First-principles data

At the ωB97M-V//r²SCAN+rVV10 level, the ligand transfer F* + TiCl4 → Cl* + TiFCl3, which hands Cl to a top Sc atom (originally bonded to 5 F) on ScF3(100) at its fivefold site (1.62 nm² cell) (remark: r2SCAN+rVV10 missed its lab check on barriers; a higher saddle may lie on the way; a lower path may exist; a more strongly bound state lies off this path) shows an overall barrier (largest rise from any state to a later one, desorption included) of 1.52 eV.
At the HSE06-D3(BJ)//r²SCAN+rVV10 level, the etch step (*As)2(*AsH)GaBr → the surface without it + GaBr(g) (GaBr leaving; once the site has reacted with 1 HBr) on clean GaAs(110) surface (lateral cell size: 1.35 nm²) (remark: not checked against measurements; a spin crossing wasn't calculated; it's only for a move to another site; the saddle may be that of another motion) shows an overall barrier (largest rise from any state to a later one, desorption included) of 3.11 eV.
According to HSE06-D3(BJ)//r²SCAN+rVV10, the reaction OH* + tBuOH → OtBu* + H2O (surface group's replacement) on hydroxylated ZnO (wurtzite) (0001), 5.6 bridging OH/nm^2 (1.08 nm² simulation cell) (remark: not checked against measurements; no saddle was found; the barrier from the intact adsorbed state is unknown; the polar slab has an unscreened field; the product isn't quite the equation's) has an overall barrier (largest rise from any state to a later one, desorption included) of 1.29 eV.
According to BEEF-vdW on rescaled rev-vdW-DF2 geometries, hydrogen outdiffusion at the rhodium (100) surface (most weakly bound atom of a 15.5 atoms/nm² H adlayer (9 per cell), the rest remaining adsorbed, from its most stable site at a depth of 2.15–4.3 Å to its most stable subsurface site within 2.15 Å of the surface) (remark: not checked against measurements) has an overall barrier (without zero-point energy) of 0.42 eV.
At the RPBE//r²SCAN+rVV10 level, the etch step *RuO3 + *F → RuO3F(g) (the Ru is an adatom, and takes F from the terrace) on Ru(10-10) with 1.1×10¹⁴ cm⁻² F adsorbed on the terrace (in-plane supercell area: 0.92 nm2) (remark: not checked against measurements; its electronic state is in doubt; r2SCAN+rVV10's magnetism here may be an artefact; the open-shell product is less sure) shows an overall barrier (largest rise from any state to a later one, desorption included) of 5.42 eV.
At the rev-vdW-DF2//r²SCAN+rVV10 level, the reaction O-H* + TiCp(NMe2)3 → O-Ti(C5H5)(NMe2)2* + HNMe2 (first ligand exchange) on hydroxylated α-Al2O3(0001), with 15.3 bridging OH per nm² (1.37 nm² cell) (remark: r2SCAN+rVV10 missed its lab check on barriers; a lower path may exist; includes a rearrangement after desorption) shows an overall barrier (largest rise from any state to a later one, desorption included) of 1.46 eV.
At the RPBE on rescaled rev-vdW-DF2 geometries level, outward diffusive transport of O at the mixed Al–Rh termination of RhAl(110) (1.3 O nm⁻², initial state: lowest-energy site 2.15–4.3 Å deep, final state: lowest-energy site ≤ 2.15 Å deep) (remark: not checked against measurements) shows an overall barrier (without zero-point energy) of 0.21 eV.
According to HSE06-D3(BJ)//r²SCAN+rVV10, the ligand transfer F* + GeCl4 → Cl* + GeFCl3, which hands Cl to the added Al atom (originally bonded to 5 F) on α-AlF3(01-12) with one extra AlF3 formula unit (in-plane supercell area: 1.92 nm2) (remark: r2SCAN+rVV10 missed its lab check on barriers; a higher saddle may lie on the way; a lower path may exist; the barrier may be largely the molecule's release from another site; the product has a lower form) has an overall barrier (largest rise from any state to a later one, desorption included) of 1.40 eV.